Computed values

DFT (r2SCAN) run on cubic rubidium magnesium hydride finished: electron–phonon contribution to dE_g/dT near 300 K (r2SCAN phonons, no thermal expansion) = -0.180 meV/K